DFT results

ordered Sr0.75Ca0.25Al2 [Cm], neutral Sr monovacancy (VSr) (next to 12 Al, 3 Ca and 1 Sr), cell size N_atoms = 36 by r²SCAN-L → DOS within ~0.4 eV of E_F 0.499 states/eV per atom
Al3Cu2Ni [P4/mmm], Au replacing Cu (AuCu), 1 out of 8 by MS-B86bl → DOS within ~0.4 eV of E_F 0.237 states/eV per atom
MoNbS8W2 [Pmm2], neutral W monovacancy (VW) (site 1 of 2), cell size N_atoms = 24 by rSCAN → DOS within ~0.4 eV of E_F 0.532 states/eV per atom
PtTe [R-3m], Sn replacing Te (SnTe), 1 out of 14 by r²SCAN+D3(BJ) → DOS within ~0.4 eV of E_F 0.428 states/eV per atom
BiSc4SeTe2 [P2/m] by r2SCAN → DOS within ~0.4 eV of E_F 0.576 states/eV per atom
Al4CoFe2 [I4/mmm] by LDA (remark: doubtful: the average over energy may be far from the value at the Fermi level itself, and can even change the other way) → DOS within ~0.4 eV of E_F 0.761 states/eV per atom
AgAu3La2Si4 [P-4m2] by PBEsol → DOS within ~0.4 eV of E_F 0.322 states/eV per atom
AgCa2Pd3 [R-3m], neutral antisite Ag on the Pd sublattice (AgPd), cell size N_atoms = 24 by vdW-DF2 → DOS within ~0.4 eV of E_F 0.379 states/eV per atom
CdZr3 [Fmmm] by PBEsol → DOS within ~0.4 eV of E_F 0.936 states/eV per atom, Hill-averaged shear modulus G_H 46.31 GPa, Hill-averaged Young's modulus 120.7 GPa, ν_VRH 0.303, polycrystalline longitudinal sound velocity 4.654 km s⁻¹, isotropic aggregate V_S 2.473 km s⁻¹
Au2InPd [P4/mmm], Ni replacing Au (NiAu), 1 out of 16 by HISS → DOS within ~0.4 eV of E_F 0.313 states/eV per atom
As4Co6Hf [P-6m2], neutral O at an interstitial site (O_i), cell size N_atoms = 33 by PBEsol → DOS within ~0.4 eV of E_F 0.718 states/eV per atom
Sc2C (discandium carbide) [P-3m1], Zr replacing Sc (ZrSc), 1 out of 18 by HSE06 → DOS within ~0.4 eV of E_F 0.572 states/eV per atom